First-principles data

| crystal | symmetry | system | theory | remark | result |
|---|---|---|---|---|---|
| isolated neutral P–Pb diatomic system | - | lowest electronic state found | scalar-relativistic r2SCAN | - | E(HOMO) at a distance of 0.7 Å -3.64 eV; E(HOMO) at a distance of 0.8 Å -3.17 eV; E(HOMO) at a distance of 0.9 Å -3.33 eV; E(HOMO) at a distance of 1 Å -3.59 eV; E(HOMO) at a distance of 1.1 Å -3.82 eV; E(HOMO) at a distance of 1.2 Å -4.06 eV |
| wurtzite gallium(III) nitride | P6_3mc | lead on the gallium site, net spin 0 μB at charge +1 and 1 μB at charge 0 | HISS + one-dimensional multiphonon theory with HSE06 coupling | from an extrapolated curve; near or past the s-wave limit, so it only shows fast capture; such values missed their lab check badly, and real capture can be far faster | σ_n (direct multiphonon, 300 K, q = +1) 1.9e-12 cm² |